First-principles data

DFT (LDA) predicts that the (11-20) surface of YInSnBr6 [P312] (3.7 Å film) has an E_vac − E_VBM of 6.1 eV.